## tetragonal Cs2TaI2Br4 [I4/mmm]
HSE06 results
computed band-gap energy: 0.9 eV